Ag4InAl2 (space group P3m1, trigonal) by r2SCAN → reflection dip wavelength λ_dip 740 nm, R at the reflectance dip 72 %
Ca4TiN4 (space group P-1, triclinic) by r2SCAN → energy offset between the first and second valence bands 0.10 eV
Hf3TiN (space group C2/m, monoclinic) by r2SCAN → resistivity × MFP, worst axis 17.3 ×10⁻¹⁶ Ω m²
Sr3Ca5Mn8O24 (space group P4/mmm, tetragonal) by r²SCAN+U → me* 0.48 m₀
CoIrAl2 (space group P4/mmm, tetragonal) by r2SCAN → average QTAIM atomic volume of Co 17.4 Å3, average QTAIM atomic volume of Ir 23.0 Å3, average QTAIM atomic volume of Al 4.7 Å3
Ba4Bi2O (space group P21/m, monoclinic) by r²SCAN+rVV10 → average QTAIM atomic volume of Ba 32.1 Å3, average QTAIM atomic volume of Bi 63.3 Å3, average QTAIM atomic volume of O 17.2 Å3
Sr5LaSe6 (space group C2/m) by r²SCAN+rVV10 → plasma frequency ωp 2.53 eV, RMS Fermi velocity 5.62 ×10⁵ m/s, ρ0λ product 43.8 ×10⁻¹⁶ Ω m², minimum plasma energy ħω_p 2.43 eV, maximum plasma frequency 2.68 eV, product of bulk resistivity and mean free path (ρ0λ) along the optimal axis 39.4 ×10⁻¹⁶ Ω m²
NaMg2(SO3)2(OH)·H2O (space group P-1, triclinic) by r²SCAN+rVV10 → formation energy -1.84 eV/atom
SrMnCoP2 (space group I-4m2, tetragonal) by r2SCAN → free-carrier plasma energy without interband screening 2.77 eV, smallest principal Drude plasma energy ħω_p 2.68 eV, lowest plasmon energy ħω_pl 16.37 eV, solar energy absorption of an opaque layer 58 %, visible transmittance T_vis at a film thickness of 10 nm 38 %, energy width ΔE of the hyperbolic window 0.00 eV
stibioclaudetite (SbAsO3) by r²SCAN+rVV10 → number of electrons in occupied 4p states per As atom 1.7, mean energy of the filled arsenic 4p states measured from the valence band edge -3.68 eV, number of electrons in occupied 2p states per O atom 5.0, mean energy of the filled oxygen 2p states measured from the valence band edge -3.13 eV
iron(III) oxyfluoride (space group P21, monoclinic) by r²SCAN+U shifted to the HSE06 gap → threshold energy for direct absorption of 1 per micrometer 3.68 eV, calculated excess of the optical onset over the energy gap 0.16 eV, threshold energy for direct absorption of 10 per micrometer 3.78 eV, direct absorption coefficient at 589 nm 0.00 per μm, ideal solar conversion efficiency of a 0.5 micron thick PV cell without phonon-assisted absorption 0.6 %
K3Mg2PaSe6 (space group C2/m, monoclinic) by r²SCAN+rVV10 shifted to the HSE06 gap → long-wavelength index of refraction 2.25, high-frequency relative permittivity 5.06, optical constant n at 589 nm 2.39, long-wavelength birefringence 0.114, birefringence at a wavelength of 589 nm 0.165, Abbe coefficient 11
Ti3CuAl2C (space group Fd-3m, cubic) by r2SCAN → C-site Vzz -0.47 ×10²¹ V/m², asymmetry parameter of the electric field gradient at C 0.00
Zr2FeNiSb2 (space group I-42d, tetragonal) by r2SCAN → number of electrons in occupied 5s states per Sb atom 1.5, mean energy of the filled antimony 5s states measured from the valence band edge -10.09 eV, number of electrons in occupied 5p states per Sb atom 3.7, mean energy of the filled antimony 5p states measured from the valence band edge -3.55 eV
Ca3Pd9GeB2 (space group P-3m1, trigonal) by r2SCAN → number of electrons in occupied 4d states per Pd atom 9.4, mean energy of the filled palladium 4d states measured from the Fermi level -3.26 eV, number of electrons in occupied 4s states per Ge atom 1.4, mean energy of the filled germanium 4s states measured from the Fermi level -9.31 eV, number of electrons in occupied 4p states per Ge atom 3.2, mean energy of the filled germanium 4p states measured from the Fermi level -3.22 eV
Ca2Zn3Sn (space group Fmmm) by r2SCAN → imaginary dielectric function ε2 (interband only) at 3 eV 9.0, imaginary dielectric function ε2 (interband only) at 5 eV 5.0